First-principles data

LDA gives a neutral Ga monovacancy (V_Ga) in Al1 As1 Ga1 Sb1 (space group R3m) (biaxial ε∥ = +0.8%, (0001) plane in the ordered lattice's basis, cell size 28 atoms, μi at pure-element values) (remark: doubtful: it includes the strain energy of another functional's geometry) a ΔEf of 2.59 eV.

PBEsol predicts that a neutral native Al interstitial (Al_i) in Al1 Li1 O8 W2 (space group P2) (24-site supercell, all Δμ = 0 relative to the elemental phases) (remark: doubtful: it includes the strain energy of another functional's geometry) has a ΔEf of -1.18 eV.

PBE predicts that a neutral Zr monovacancy (V_Zr) in Ba2 O6 Sn1 Zr1 (space group Fm-3m) (40-site supercell, all Δμ = 0 relative to the elemental phases) (remark: doubtful: it includes the strain energy of another functional's geometry) has a ΔEf of 16.19 eV.

LDA predicts that a neutral Ga monovacancy (V_Ga) (site 1 of 2) in Al1 Ga1 N2 (space group P3m1) (32-site supercell, all Δμ = 0 relative to the elemental phases) (remark: doubtful: it includes the strain energy of another functional's geometry) has a ΔEf of 7.74 eV.

vdW-DF-cx predicts that a neutral interstitial Li atom (Li_i) in Al4 Cu1 Ga1 O8 (space group F-43m) (28-site supercell, all Δμ = 0 relative to the elemental phases) (remark: doubtful: it includes the strain energy of another functional's geometry) has a ΔEf of 1.59 eV.

LAK gives a neutral O vacancy (site 2 of 4) in Si3GeO8 (space group C2) (24-atom cell, from the pure elements) (remark: doubtful: it includes the strain energy of another functional's geometry) a ΔEf of 5.49 eV.

PET-OMat-S (machine-learned potential) predicts that neutral antisite Ga on the Sn sublattice (Ga_Sn) in Ca2 Ga1 Sn1 (space group Amm2) (28-site supercell, all Δμ = 0 relative to the elemental phases) has a ΔEf of 0.56 eV.

r2SCAN predicts that a neutral O monovacancy (V_O) (site 2 of 4) in Ge1 O8 Si1 Ti2 (space group C2) (24-site supercell, all Δμ = 0 relative to the elemental phases) has a ΔEf of 5.74 eV.

PBEsol+D3 predicts that neutral antisite As on the In sublattice (As_In) in Al1 As1 In1 Sb1 (space group Pmm2) (32-site supercell, all Δμ = 0 relative to the elemental phases) (remark: doubtful: it includes the strain energy of another functional's geometry) has a ΔEf of 1.36 eV.

PBEsol predicts that a neutral Se monovacancy (V_Se) (site 5 of 7) in Se7 Te2 (space group P1) (in the tellurium-rich limit, using a cell of 36 atoms) has a ΔEf of 1.04 eV.

SevenNet-l3i5 (machine-learned potential) predicts that a neutral Sr monovacancy (V_Sr) in cubic perovskite STO (40-site supercell, all Δμ = 0 relative to the elemental phases) has a ΔEf of 8.15 eV.

PBE gives a neutral O monovacancy (V_O) (site 2 of 4) in O8 Si3 Sn1 (space group C2) (24-site supercell, all Δμ = 0 relative to the elemental phases) (remark: doubtful: it includes the strain energy of another functional's geometry) a ΔEf of 4.76 eV.

MACE-MPA-0 (machine-learned potential) predicts that a neutral single vacancy (V_Pd) in face-centered cubic palladium (27-site supercell, all Δμ = 0 relative to the elemental phases) has a ΔEf of 1.23 eV. Measurements on Pd (fcc, Fm-3m) find a vacancy formation energy of 1.85 eV.

PBEsol gives a neutral O vacancy (site 1 of 7) in La2Ti2O7 (space group Cmc21) (44-atom cell, from the pure elements) a ΔEf of 5.39 eV.

PBEsol predicts that a neutral Sn monovacancy (V_Sn) (6-fold site) in gamma-tin nitride (in the tin-rich limit, using a cell of 28 atoms) has a ΔEf of 7.87 eV.

vdW-DF gives a neutral Bi vacancy (5-fold site) in BiCl (space group C2/m) (24-atom cell, Cl-rich) (remark: doubtful: it includes the strain energy of another functional's geometry) a ΔEf of -0.28 eV.